{"formula": "amorphous InGaZnO4 with a low mass density of 5.24 g cm⁻³", "case": "O atom (bonded to 1 In, 1 Ga and 1 Zn; 3.76 Å from the defect) at interstitial H (charge +1; as a hydroxyl; nearest metals Ga at 2.5 Å, Zn at 2.7 Å, In at 2.9 Å, Ga at 3.0 Å and In at 3.0 Å)", "xc": "HSE06 on r2SCAN geometries", "remark": "such values missed their lab check; a learned potential made the glass", "¹⁷O quadrupole coupling C_Q (eQV_zz/h) [MHz]": 4.86}
{"formula": "amorphous In-Ga-Zn-O (In:Ga:Zn = 5:1:3)", "case": "O atom (bonded to 3 In; 3.58 Å from the defect) at interstitial H (charge -1; as a hydroxyl; nearest metals Zn at 2.7 Å, In at 2.8 Å, In at 2.8 Å, In at 2.8 Å and Zn at 2.9 Å)", "xc": "HSE06 on r2SCAN geometries", "remark": "such values missed their lab check; a learned potential made the glass; it may ionize in a larger cell; metals trap two of the electrons, and in HSE06 such forms are almost never as stable as charge +1; includes a lasting rearrangement of the glass", "¹⁷O quadrupole coupling C_Q (eQV_zz/h) [MHz]": 5.10}
{"formula": "amorphous In-Ga-Zn-O (In:Ga:Zn = 1:2:1)", "case": "O atom (bonded to 2 In and 2 Zn at 1.99 to 2.23 Å), undefected host, quenched structure no. 3", "xc": "r²SCAN", "remark": "such values missed their lab check; a learned potential made the glass", "¹⁷O quadrupole coupling C_Q (eQV_zz/h) [MHz]": -2.45, "electric field gradient asymmetry parameter": 0.59}
{"formula": "amorphous In-Ga-Zn-O (In:Ga:Zn = 3:1:2)", "case": "O atom (bonded to 3 In and 1 Ga; to 2 In and 1 Ga without the defect; 2.89 Å from the defect) at an O vacancy (charge 0; the missing O was bonded to 2 In and 2 Zn; nearest metals Zn at 1.7 Å, In at 2.0 Å, Zn at 2.3 Å, In at 2.5 Å and In at 3.2 Å)", "xc": "LAK on r2SCAN geometries", "remark": "such values missed their lab check; a learned potential made the glass; it may ionize in a larger cell", "¹⁷O quadrupole coupling C_Q (eQV_zz/h) [MHz]": 2.72}
{"formula": "amorphous Ga2O3", "case": "O atom (bonded to 3 Ga; 2.45 Å from the defect) at interstitial H (charge -1; as H on metal; nearest metals Ga at 1.6 Å, Ga at 1.7 Å, Ga at 2.5 Å, Ga at 2.6 Å and Ga at 3.2 Å)", "xc": "HSE06 on r2SCAN geometries", "remark": "such values missed their lab check; a learned potential made the glass; usually not the lowest form at this charge", "¹⁷O quadrupole coupling C_Q (eQV_zz/h) [MHz]": 5.74}
{"formula": "amorphous In-Ga-Zn oxide (In:Ga:Zn = 2:3:1)", "case": "O atom (bonded to 1 In and 2 Ga; 2.94 Å from the defect) at an O vacancy (charge 0; the missing O was bonded to 1 In and 2 Ga; nearest metals Ga at 1.5 Å, Ga at 1.5 Å, In at 2.3 Å, Ga at 2.7 Å and Ga at 3.5 Å)", "xc": "HSE06 on r2SCAN geometries", "remark": "such values missed their lab check; a learned potential made the glass", "¹⁷O quadrupole coupling C_Q (eQV_zz/h) [MHz]": 4.62}
{"formula": "amorphous In-Ga-Zn-O (In:Ga:Zn = 1:3:6)", "case": "O atom (bonded to 1 Ga and 3 Zn; 2.74 Å from the defect) at an O vacancy holding one H (charge -1; as H on metal; the missing O was bonded to 1 Ga and 2 Zn; nearest metals Ga at 1.5 Å, Zn at 1.7 Å, Zn at 1.8 Å, Zn at 2.7 Å and Ga at 3.3 Å)", "xc": "LAK on r2SCAN geometries", "remark": "such values missed their lab check; a learned potential made the glass; metals trap two of the electrons, and in HSE06 such forms are almost never as stable as charge +1", "¹⁷O quadrupole coupling C_Q (eQV_zz/h) [MHz]": 2.13}
{"formula": "amorphous In-Ga-Zn-O (In:Ga:Zn = 10:1:1)", "case": "O atom (bonded to 3 In and 1 Zn; 2.47 Å from the defect) at an O vacancy holding one H (charge -1; as H on metal; the missing O was bonded to 3 In and 1 Zn; nearest metals In at 1.7 Å, In at 2.0 Å, In at 2.3 Å, In at 3.5 Å and In at 3.9 Å)", "xc": "LAK on r2SCAN geometries", "remark": "such values missed their lab check; a learned potential made the glass; it may ionize in a larger cell; metals trap two of the electrons, and in HSE06 such forms are almost never as stable as charge +1", "¹⁷O quadrupole coupling C_Q (eQV_zz/h) [MHz]": 2.80}
{"formula": "amorphous indium zinc oxide with an atomic In:Zn ratio of 2:1", "case": "O atom (bonded to 3 In; 3.79 Å from the defect) at interstitial H (charge -1; as a hydroxyl; nearest metals Zn at 2.3 Å, Zn at 2.5 Å, In at 2.7 Å, In at 2.9 Å and In at 2.9 Å)", "xc": "LAK on r2SCAN geometries", "remark": "such values missed their lab check; a learned potential made the glass; it may ionize in a larger cell; metals trap two of the electrons, and in HSE06 such forms are almost never as stable as charge +1; includes a lasting rearrangement of the glass", "¹⁷O quadrupole coupling C_Q (eQV_zz/h) [MHz]": 3.59}
{"formula": "amorphous In-Ga-Zn oxide (In:Ga:Zn = 3:1:1)", "case": "O atom (bonded to 3 In and 1 Ga; 2.86 Å from the defect) at an O vacancy holding one H (charge +1; as H on metal; the missing O was bonded to 2 In and 1 Ga; nearest metals Ga at 1.6 Å, In at 2.2 Å, In at 2.6 Å, In at 3.2 Å and In at 3.6 Å)", "xc": "LAK on r2SCAN geometries", "remark": "such values missed their lab check; a learned potential made the glass", "¹⁷O quadrupole coupling C_Q (eQV_zz/h) [MHz]": -1.79}
{"formula": "amorphous In-Ga-Zn oxide (In:Ga:Zn = 3:2:1)", "case": "O atom (bonded to 3 In and 1 Ga; 3.32 Å from the defect) at an O vacancy (charge 0; the missing O was bonded to 2 In and 1 Ga; nearest metals In at 1.8 Å, In at 2.3 Å, Ga at 2.6 Å, Ga at 3.0 Å and Ga at 3.3 Å)", "xc": "LAK on r2SCAN geometries", "remark": "such values missed their lab check; a learned potential made the glass; it may ionize in a larger cell", "¹⁷O quadrupole coupling C_Q (eQV_zz/h) [MHz]": -3.26}
{"formula": "amorphous In-Ga-Zn oxide (In:Ga:Zn = 1:1:2)", "case": "O atom (bonded to 1 Ga and 3 Zn at 1.87 to 2.38 Å), defect-free, quenched sample 5", "xc": "r²SCAN", "remark": "such values missed their lab check; a learned potential made the glass", "¹⁷O quadrupole coupling C_Q (eQV_zz/h) [MHz]": 3.61, "electric field gradient asymmetry parameter": 0.19}
{"formula": "amorphous indium zinc oxide with an atomic In:Zn ratio of 1:1", "case": "O atom (bonded to 3 In and 1 Zn at 2.11 to 2.45 Å), undefected host, quenched structure no. 2", "xc": "LAK on r2SCAN geometries", "remark": "such values missed their lab check; a learned potential made the glass; the sign means little, as η is near 1", "¹⁷O quadrupole coupling C_Q (eQV_zz/h) [MHz]": 3.21}
{"formula": "amorphous In-Ga-Zn-O (In:Ga:Zn = 2:2:1)", "case": "O atom (bonded to 1 In and 2 Ga at 1.82 to 2.05 Å), undefected host, quenched structure no. 3", "xc": "HSE06 on r2SCAN geometries", "remark": "such values missed their lab check; a learned potential made the glass", "¹⁷O quadrupole coupling C_Q (eQV_zz/h) [MHz]": 5.48}
{"formula": "amorphous In-Ga-Zn-O (In:Ga:Zn = 2:1:1)", "case": "O atom (bonded to 1 In, 1 Ga and 2 Zn at 1.88 to 2.40 Å), undefected host, quenched structure no. 3", "xc": "LAK on r2SCAN geometries", "remark": "such values missed their lab check; a learned potential made the glass", "¹⁷O quadrupole coupling C_Q (eQV_zz/h) [MHz]": 3.60}
{"formula": "amorphous indium zinc oxide with an atomic In:Zn ratio of 1:3", "case": "O atom (bonded to 1 In and 3 Zn; 3.59 Å from the defect) at an O vacancy (charge 0; the missing O was bonded to 1 In and 3 Zn; nearest metals Zn at 1.7 Å, Zn at 1.9 Å, In at 2.2 Å, Zn at 2.4 Å and Zn at 3.1 Å)", "xc": "r²SCAN", "remark": "such values missed their lab check; a learned potential made the glass; it may ionize in a larger cell", "¹⁷O quadrupole coupling C_Q (eQV_zz/h) [MHz]": 2.24, "electric field gradient asymmetry parameter": 0.24}